Simulation summary

[DFT (PBEsol)] RuAl (space group Pm-3m), kink in the step along [1-11] on the (110) surface, unreconstructed, from the vicinal (10 7 -2) surface with kinks 12.0 Å apart and terraces 8.9 Å wide, the sort of kink that has 0.5 fewer Al atoms than the crystal and its terraces would have: number of missing neighbors within 3.09 Å per kink, in excess of those of the straight step = 0.67